Computed values

Calculations on trigonal AcIn(PO4)2 [P-3] with r²SCAN yield a calculated minimum direct band gap of 5.45 eV and a bandgap calculated with spin–orbit coupling (SOC) of 5.14 eV.
Calculations on elpasolite Cs2KAlF6 [Fm-3m] with HSE yield a calculated minimum direct band gap of 9.21 eV and a bandgap calculated with spin–orbit coupling (SOC) of 9.21 eV.
Calculations on trigonal LiNiAcF6 [P312] with HSE yield a calculated minimum direct band gap of 6.56 eV and a bandgap calculated with spin–orbit coupling (SOC) of 6.51 eV.
With HSE, we obtain for orthorhombic BaB2S3O13 [Pnma] a calculated minimum direct band gap of 8.55 eV and a bandgap calculated with spin–orbit coupling (SOC) of 8.48 eV.
Calculations on tetragonal HgInGaSe4 [I-4] with HSE yield a calculated minimum direct band gap of 1.68 eV, a bandgap calculated with spin–orbit coupling (SOC) of 1.53 eV and a calculated minimum vertical band gap in the presence of SOC of 1.53 eV.
Calculations on Nd3S2Br5 [Pnma] with r²SCAN+rVV10 (remark: 4f levels left out) yield a calculated minimum direct band gap of 3.32 eV.
With HSE, we obtain for monoclinic Na2Mg3SnAs4 [Cm] a calculated minimum direct band gap of 0.32 eV, a bandgap calculated with spin–orbit coupling (SOC) of 0.23 eV and a calculated minimum vertical band gap in the presence of SOC of 0.23 eV.
Calculations on orthorhombic BaCeW2N6 [Amm2] with r²SCAN yield a calculated minimum direct band gap of 0.62 eV and a bandgap calculated with spin–orbit coupling (SOC) of 0.24 eV.
With r²SCAN+rVV10, we obtain for cubic RbAsCl6 [F-43m] a calculated minimum direct band gap of 0.90 eV.
With HSE, we obtain for monoclinic C7H4CdN4O3 [P21/c] a calculated minimum direct band gap of 4.52 eV and a bandgap calculated with spin–orbit coupling (SOC) of 4.51 eV.
With HSE, we obtain for KGaTe2 [C2/c] a calculated minimum direct band gap of 2.12 eV, a bandgap calculated with spin–orbit coupling (SOC) of 1.90 eV and a calculated minimum vertical band gap in the presence of SOC of 1.90 eV.
Calculations on cubic Ca3BiBr3 [Pm-3m] with HSE yield a calculated minimum direct band gap of 2.40 eV, a bandgap calculated with spin–orbit coupling (SOC) of 1.88 eV and a calculated minimum vertical band gap in the presence of SOC of 1.88 eV.
Calculations on rhombohedral Li7TcO6 [R3] with HSE yield a calculated minimum direct band gap of 1.36 eV.
With HSE, we obtain for Rb2CaMgSb2 [P-4m2] a calculated minimum direct band gap of 1.90 eV, a bandgap calculated with spin–orbit coupling (SOC) of 1.66 eV and a calculated minimum vertical band gap in the presence of SOC of 1.72 eV.
With r²SCAN, we obtain for PbTi4(PO4)6 [R-3] a calculated minimum direct band gap of 3.35 eV and a bandgap calculated with spin–orbit coupling (SOC) of 3.34 eV.
Calculations on orthorhombic TeOF2 [Pnna] with HSE yield a calculated minimum direct band gap of 4.43 eV, a bandgap calculated with spin–orbit coupling (SOC) of 4.34 eV and a calculated minimum vertical band gap in the presence of SOC of 4.34 eV.
Calculations on orthorhombic germanium(II) fluoride [Pnma] with HSE yield a calculated minimum direct band gap of 5.50 eV and a bandgap calculated with spin–orbit coupling (SOC) of 5.20 eV.
Calculations on rhombohedral NiMn5(PO4)6 [R3] with HSE yield a calculated minimum direct band gap of 1.51 eV.
With r²SCAN, we obtain for monoclinic LiMnNpS4 [C2/c] a calculated minimum direct band gap of 0.35 eV and a bandgap calculated with spin–orbit coupling (SOC) of 0.24 eV.
Calculations on trigonal PbYInCl6 [P-31c] with HSE yield a calculated minimum direct band gap of 4.32 eV, a bandgap calculated with spin–orbit coupling (SOC) of 3.58 eV and a calculated minimum vertical band gap in the presence of SOC of 3.64 eV.
Calculations on Na2NpGeO6 [P42/m] with r²SCAN yield a calculated minimum direct band gap of 1.69 eV and a bandgap calculated with spin–orbit coupling (SOC) of 1.47 eV.
With HSE, we obtain for orthorhombic PtSiSb [Pbca] a calculated minimum direct band gap of 0.59 eV, a bandgap calculated with spin–orbit coupling (SOC) of 0.41 eV and a calculated minimum vertical band gap in the presence of SOC of 0.58 eV.
With HSE, we obtain for monoclinic Au(O2)Cl [C2/c] a calculated minimum direct band gap of 1.07 eV, a bandgap calculated with spin–orbit coupling (SOC) of 0.78 eV and a calculated minimum vertical band gap in the presence of SOC of 1.00 eV.
With HSE, we obtain for RbNdF4 [Pnma] (remark: 4f levels left out) a calculated minimum direct band gap of 9.25 eV.